C$_{12}$H$_{10}$CuN$_{12}$ (P$\bar{1}$)
functional: r2SCAN+rVV10
electron mass (at 13° from a): 20 m_e